First-principles data

1. Bi₂PtPdSr (P2₁/m, #11): r2SCAN+rVV10 electrons per atom (filled shells, Bi 6p) 3.5, band centre from the Fermi level (filled shells, Bi 6p) -3.31 eV